DFT results

| Crystal | Symmetry | Theory | Bulk modulus K [GPa] |
|---|---|---|---|
| Co2Pt3 | Fmmm | PET-OMat-S (machine-learned potential) | 181 |
| cubic vanadium telluride (V3Te) | No. 223 | PET-OMat-S (machine-learned potential) | 155 |